Calculated properties

crystal & symmetry & system & method & remark & binding energy to the dislocation (positive if they attract, Fermi level 0.53 eV above the valence band) [eV] & binding energy to the dislocation (positive if they attract, Fermi level 2.23 eV above the valence band) [eV] \\
\hline
silicon carbide & F4̄3m, no. 216 & interstitial Na at the C core of the 30° Shockley partial, Burgers vector 1/6⟨112⟩, line along ⟨110⟩, glide plane (111), core structure: glide set, with its core atoms paired along the line, one defect per 12.3 Å of line & HSE06 on r²SCAN geometries & the same calculation in r2SCAN missed its lab check in Si & 4.48 & 4.48 \\